rhombohedral Cd1 Ga4 Sb4 Se1 (space group No. 160), -0.8% biaxial strain in the (0001) plane by WC -> calculated VBM–CBM gap 0.0 eV
InAl2Sb3 (space group Imm2), +1.5% shear strain between [010] and [100] by r²SCAN (remark: doubtful) -> electron band mass 0.17 m_0
orthorhombic Ga2 P1 Sb1 (space group No. 26), on the lattice of Ga2AsP by evGW0@r²SCAN -> calculated VBM–CBM gap 1.1 eV
cubic Ca6 In2 O1 (space group No. 225) by r²SCAN -> density of states N(E) averaged over approximately EF ± 0.2 eV 1.006 states/eV per atom, C11 28.23 GPa, C12 41.84 GPa, C44 35.20 GPa
tetragonal Nb1 O4 Ti1 (space group No. 119) by r²SCAN -> length of lattice vector a 3.906 Å, lattice parameter c 9.759 Å, density 4.569 g/cm³, mean nearest-neighbor separation 1.997 Å, smallest first-neighbour distance of oxygen 1.995 Å, d_max from O to its first coordination shell 2.031 Å
monoclinic Al1 B1 Ga1 Sb3 (space group No. 8) by MS0 -> hole effective mass (harmonic mean over directions) 0.139 m_0
orthorhombic Mo1 Pd3 Rh5 (space group No. 44) by MS-PBEl (remark: doubtful: it includes the strain energy of another functional's geometry) -> enthalpy of formation -0.1 eV per atom
cubic Co1 Mn1 Zn6 (space group No. 225) by PBEsol -> cell volume per atom 13 Å³/atom